Computed values

According to DFT-r2SCAN, intermetallic LaAuSn2 in P4/nmm, No. 129 has a K0 of 60 GPa. At the DFT-r2SCAN level, Ba2NH in R-3m shows a K0 of 35 GPa. According to DFT-r2SCAN, intermetallic Eu3Ga5 in Cmcm, No. 63 has a K0 of 51 GPa. According to DFT-r2SCAN, titanium antimonide (Ti5Sb) in C2/m, No. 12 has a K0 of 108 GPa. According to DFT-r2SCAN, Na2SiP2 in Ibam, No. 72 has a K0 of 35 GPa. According to r2SCAN+U, lithium titanium oxide (Li4Ti7O16) in Pnnm, No. 58 has a K0 of 95 GPa. According to DFT-r2SCAN, calcium aluminum oxide (CaAl2O4) in P21, No. 4 has a K0 of 86 GPa. According to DFT-r2SCAN, manganese nickel silicide (MnNiSi2) in P21, No. 4 has a K0 of 185 GPa. At the DFT-r2SCAN level, RhBO3 in R-3c, No. 167 shows a K0 of 231 GPa. At the DFT-r2SCAN level, CaAg4Al2 in I4/mmm shows a K0 of 87 GPa. According to DFT-r2SCAN, GeSi2O6 in C2, No. 5 has a K0 of 42 GPa. According to DFT-r2SCAN, Ba2O(OH)2 in R-3m has a K0 of 32 GPa.